First-principles data

revPBE predicts that WMoSi (P3m1) has a density of states N(E) averaged over approximately EF ± 0.2 eV of 0.781 states/eV per atom and an avg. Fermi velocity vF of 3.263 10⁵ m/s.
LDA gives Pb2GeSiO8 (C2/m, #12) (at the lattice parameters of Sn2GeSiO8) a mean nearest-neighbor separation of 1.829 Å and a ⟨d⟩ from the Pb site to its 6 NNs of 2.088 Å.
PBEsol predicts that InAlAsSb (P3m1, #156) has an atomic volume of 29 Å³/atom.
GFN1-xTB (tight binding) predicts that In6PN5 (P31m, #157) (remark: without LO-TO splitting) has an ω_max(Γ) of 429 1/cm.
PBE predicts that TaCuS2 (P63mc) (-1.5% biaxial strain in the (0001) plane) has an out-of-plane strain normal to (0001) of 1.092 %.
LDA predicts that L10 NiCu (P4/mmm) (+1.5% biaxial strain in the (100) plane) has an avg. Fermi velocity vF of 2.981 10⁵ m/s, an elastic strain energy of 5.449 meV atom⁻¹ and a mean in-plane stress σ∥ (positive = tensile) of 5.285 GPa.
PBEsol predicts that MnNiP (P-62m, #189) has a net magnetization of 0.8 μB per atom.
PBEsol gives SnGe3 (R3m, #160) (uniaxial strain ∥ [0001]: +1%) a density of states N(E) averaged over approximately EF ± 0.2 eV of 0.070 states/eV per atom, an elastic strain energy of 0.816 meV atom⁻¹ and a uniaxial normal stress (compression negative) of 1.085 GPa.